Simulation summary

LAK gives BaRuGa3 (I4mm) a near-Fermi-level density of states (DOS, window half-width ≈ 0.2 eV) of 0.351 states/eV per atom. BEEF-vdW predicts that Mo2SSe2Te (P3m1) has a near-Fermi-level density of states (DOS, window half-width ≈ 0.2 eV) of 0.431 states/eV per atom. r²SCAN gives Au3InSb2 (I4/mmm) ([100]–[001] shear strain: +5.4%) a near-Fermi-level density of states (DOS, window half-width ≈ 0.2 eV) of 0.394 states/eV per atom, an energy relative to the unstrained structure of 1.574 meV/atom and a shear stress τ of 0.376 GPa. GGA-PBEsol gives MgPt2Si2 (C2/m) a near-Fermi-level density of states (DOS, window half-width ≈ 0.2 eV) of 0.275 states/eV per atom, a polycrystalline shear modulus in the Voigt-Reuss-Hill approximation of 57.46 GPa, a VRH Young's modulus of 152.5 GPa, a ħω_p (directional average) of 4.449 eV, a mean ρ_0 × λ over crystal directions of 17.43 10⁻¹⁶ Ω m² and an isotropic Poisson ratio (VRH) of 0.327. r²SCAN+SOC predicts that ScPd2Cu (I4/mmm) has a near-Fermi-level density of states (DOS, window half-width ≈ 0.2 eV) of 0.302 states/eV per atom and a mean carrier speed at the Fermi energy of 6.765 10⁵ m/s. rVV10 predicts that Zr2Ti2GeSi (P4mm) (ε_biax = +2% in the (001) plane, all other strains zero) has a near-Fermi-level density of states (DOS, window half-width ≈ 0.2 eV) of 0.934 states/eV per atom, an energy relative to the unstrained structure of 12.54 meV/atom and a mean biaxial stress (tension positive) of 5.352 GPa. GGA-PBEsol gives CuAuAgIn (I-4m2) a near-Fermi-level density of states (DOS, window half-width ≈ 0.2 eV) of 0.307 states/eV per atom, a mean carrier speed at the Fermi energy of 11.03 10⁵ m/s, a polycrystalline shear modulus in the Voigt-Reuss-Hill approximation of 28.03 GPa, a VRH Young's modulus of 78.28 GPa, an elastic stiffness constant C11 of 140.1 GPa and an elastic stiffness constant C12 of 118.6 GPa. v2-sregTM predicts that Sc3N2 (P-3m1) has a near-Fermi-level density of states (DOS, window half-width ≈ 0.2 eV) of 0.320 states/eV per atom. LAK predicts that AgCuAl2 (P63mc) has a near-Fermi-level density of states (DOS, window half-width ≈ 0.2 eV) of 0.207 states/eV per atom. r²SCAN gives La3As2Te (Immm) a near-Fermi-level density of states (DOS, window half-width ≈ 0.2 eV) of 0.326 states/eV per atom. PBEsol+SOC predicts that CuSiS3 (C2/m) has a near-Fermi-level density of states (DOS, window half-width ≈ 0.2 eV) of 0.557 states/eV per atom, a maximum site-projected spin moment of 0.141 μ_B and a magnitude of the largest atomic orbital magnetic moment of 0.006 μ_B. AM05 gives SbAlPAs (R3m) a near-Fermi-level density of states (DOS, window half-width ≈ 0.2 eV) of 0.417 states/eV per atom. HSE06+D3(BJ) gives ordered Hf0.5Ti0.5Te2 (P2/m) (pressure: 3 GPa) a near-Fermi-level density of states (DOS, window half-width ≈ 0.2 eV) of 0.237 states/eV per atom. MS1 gives PdPt2As2 (R-3m) (on the lattice of PdPt2Sb2) a near-Fermi-level density of states (DOS, window half-width ≈ 0.2 eV) of 0.415 states/eV per atom. r²SCAN+SOC predicts that Sc4PAsBiSb (P2/m) has a near-Fermi-level density of states (DOS, window half-width ≈ 0.2 eV) of 0.206 states/eV per atom. r²SCAN predicts that B19 TiAu (Pmma) (+1% (001) biaxial strain) (remark: doubtful: the average over energy may be far from the value at the Fermi level itself, and can even change the other way) has a near-Fermi-level density of states (DOS, window half-width ≈ 0.2 eV) of 0.749 states/eV per atom.